[PBEsol+DMFT] V5Se2S2(001) slab in C2/m, 6.4 Å film: largest long-lived d-shell local moment in the paramagnetic state = 1.165 Bohr magnetons, largest equal-time local magnetic moment of any d shell = 2.186 Bohr magnetons, mass enhancement factor = 1.954
[PET-MAD-S 1.6+D3(BJ) (machine-learned potential)] ZrSe2 in R-3m: Voigt–Reuss–Hill shear modulus = 19.73 GPa, Hill-averaged Young's modulus = 49.90 GPa, elastic tensor component C11 = 117.4 GPa, elastic tensor component C12 = 22.11 GPa, elastic tensor component C13 = 9.99 GPa, elastic tensor component C33 = 41.54 GPa
[r2SCAN] LaScAgGa in F-43m, neutral Sc-on-La antisite (Sc(La)), 32-atom cell: density of electronic states g(E) within roughly 0.4 eV on either side of the Fermi level = 0.768 states/eV per atom
[WC] Rh8Pd in I4/mmm: density of electronic states g(E) within roughly 0.2 eV on either side of the Fermi level = 1.485 states/eV per atom
[r2SCAN] UCuO4 in P21/c: average volume per atom = 13.0 Å^3/atom
[PET-OMat-S (machine-learned potential)] Ti4Pd5Zn in P4/mmm, Li substituting for Pd (site 3 of 3), 1 in 20: energy of substitution = 1.09 eV
[PBEsol+D3(BJ)] ordered Ga0.625Al0.375Sb in Cm, Te atom occupying a Sb lattice site (Te(Sb)) (site 2 of 8), 1 in 24 (remark: doubtful: it includes the strain energy of another functional's geometry): energy of substitution = 0.30 eV
[r2SCAN] ordered Sr0.5Ca0.5Pd2Sn in P-6m2: density of electronic states g(E) within roughly 0.4 eV on either side of the Fermi level = 0.474 states/eV per atom
[PBEsol] Ta5Co in Cmmm: bulk elastic modulus = 217 GPa
[PBEsol+DMFT] Y3CoAl3Sn2 in P-62m: largest long-lived d-shell local moment in the paramagnetic state = 0.161 Bohr magnetons, largest equal-time local magnetic moment of any d shell = 1.417 Bohr magnetons, mass enhancement factor = 1.112
[PBEsol] YPt2In in P2_1/m: minimum optical phonon frequency ω_min at the Γ point (imaginary modes negative) = 54.43 cm-1
[HSE06] MgYNiCu in F-43m, neutral missing Ni atom (V(Ni)), 32-atom cell, from the pure elements (remark: doubtful: it includes the strain energy of another functional's geometry): defect formation energy = 0.51 eV